Computed values

When the reaction Co(CO)3(NO)(g) + 6 SiH2Cl2(g) → CoSi2(s) + 4 SiHCl3(g) + 3 CO(g) + 4 H2(g) + NO(g) is calculated with r2SCAN+rVV10//rev-vdW-DF2 (remark: this method missed its lab check, putting depositions too far uphill), the reaction energy (electronic) is 1.83 eV, the reaction free energy at 200 °C with each gas at 1 bar is -1.18 eV, the reaction free energy at 300 °C with each gas at 1 bar is -1.73 eV and the reaction free energy at 400 °C with each gas at 1 bar is -2.28 eV.